Computed values

Calculations on a bilayer of GaSe-type GaInTe2 (Te-Ga-In-Te from the bottom) in AbbA AbbA stacking (sites lettered from the bottom, anions in capitals) with optB86b-vdW (remark: not checked against measurements) yield a dipole potential step (upper vacuum relative to lower vacuum) of -150.1 mV.
With transition-state theory on rev-vdW-DF2//r2SCAN+rVV10, we obtain for the reaction SnH4(g) → SnH3* + H* (dissociative adsorption) at the two atoms of one dimer (bare Ge and bare Ge) on clean Ge(001)-2x1 (2.56 nm² cell) (remark: r2SCAN+rVV10 missed its lab check on barriers; a barrierless path may exist) a common logarithm of the barrier-crossing frequency per free site, in s⁻¹, from the gas at 1 Torr and 300 °C of 3.3, a common logarithm of the barrier-crossing frequency per free site, in s⁻¹, from the gas at 1 Torr and 400 °C of 3.1, a common logarithm of the barrier-crossing frequency per free site, in s⁻¹, from the gas at 1 Torr and 500 °C of 3.1, a log₁₀ of the first-order rate constant for reaction from the adsorbed state, in s⁻¹, at 300 °C of 10.1, a log₁₀ of the first-order rate constant for reaction from the adsorbed state, in s⁻¹, at 400 °C of 10.4 and a log₁₀ of the first-order rate constant for reaction from the adsorbed state, in s⁻¹, at 500 °C of 10.6.
With DFT (r2SCAN), we obtain for lithium tantalate (LiTaO3) (R3c, #161) (LiNbO3-type structure, in biaxial tension in (0001), equal strains in the plane, free along its normal) (remark: past the first instability in r2SCAN) a strain energy at 8% biaxial strain of 79.5 meV atom⁻¹ and a strain energy at 10% biaxial strain of 115.5 meV atom⁻¹.
With r2SCAN+rVV10, we obtain for polar orthorhombic (Pca21) ZrO2 with Sc on 6.25% of the cation sites and H on 3.12% of the anion sites (stress-free, one quasi-random Zr30Sc2O62H2 cell, lowest unconstrained path found for polarization reversal in 32 formula units) a volume per cation at the transition state of 33.81 Å³ and a calculated electronic band gap (at the transition state) of 4.47 eV.